Simulation summary

## the reaction CHC* → C2* + H* on Ru(10-15)
r²SCAN+rVV10//rev-vdW-DF2 results
remark: the same calculation in rev-vdW-DF2 missed its lab check
reaction barrier measured from the adsorbed reactant: 0.70 eV